Simulation summary

bare Si(100), with buckled dimers (p(2×2)) versus methylated amorphous SiO2 (a model of SiOCH), with 2.8 Si-CH3 and 1.4 OH per nm², initial uptake of methylsilane with no inhibitor, precursor pressure at the surface 10 Pa
functional: transition-state theory on r2SCAN+rVV10 (no better than guessing on published processes)
remark: this method missed its lab check on sticking probabilities; first steps on ideal surfaces, not a film's selectivity; one patch of a glass that a learned potential made; the limits are for a further step that takes 1 s or no time; the slab may have a lower form; this approach missed its lab check on selectivity; uptake on bare Si may be too low
decadic logarithm of the rate of uptake on adsorbate-free Si normalised to that on SiOCH (lower bound, 600 °C): 7.5
upper bound of log₁₀ of the uptake rate on bare silicon relative to SiOCH at 600 °C: 8.6